Calculated properties

When a surface Ti atom (bonded to 8 Si, and to C and Ru of the adsorbate; level with the adsorbate-free surface's top heavy atom; one of 2 alike) beside intact adsorbed RuCp2 on clean (001)-oriented C54 TiSi2 surface (at a coverage of 0.64/nm²) is calculated with r2SCAN+rVV10 (remark: the thin slab distorts; the surface is metastable, as it has a lower form; partly dissociated, with a bond stretched by over 18%; a bond of the surface opens), the Ti-Si bond length (min) is 2.56 Å, the Ti-Si bond length (max) is 3.03 Å, the surface–adsorbate Ti–C bond length is 2.37 Å and the surface–adsorbate Ti–Ru bond length is 2.65 Å.